At the MACE-MPA-0 (machine-learned potential) level, rhombohedral PbGa3Co4 (R-3m) shows a bulk modulus of 111 GPa.